DFT results

DFT-r2SCAN predicts that a Ga atom (bonded to 5 O at 1.86 to 1.98 Å) in amorphous InGaZnO4 quenched at 270 K/ps (defect-free quenched configuration #5) (remark: such values missed their lab check; a learned potential made the glass) has a quadrupole coupling C_Q of ⁷¹Ga of -11.0 MHz and a field-gradient asymmetry η of 0.69.